Simulation summary

Task: estimate the r2SCAN result for an O atom (bonded to 2 In and 2 Ga; to 1 In and 2 Ga without the defect; 3.16 Å from the defect) at interstitial H (charge -1; as a hydroxyl; nearest metals In at 2.4 Å, Zn at 2.5 Å, Ga at 2.6 Å, Zn at 2.9 Å and In at 3.0 Å) in a-InGaZnO4 (remark: not checked against measurements; a learned potential made the glass; the structure isn't a minimum in HSE06; it may ionize in a larger cell; metals trap two of the electrons, and in HSE06 such forms are almost never as stable as charge +1; without the cell's charged background, about 0.2 eV higher per unit of positive charge; with the core hole its sign may differ).
Answer: initial-state O 1s binding-energy shift (relative to its element's mean in the defect-free film) 0.02 eV and initial-state O 1s binding-energy shift (relative to the same atom without the defect) 0.25 eV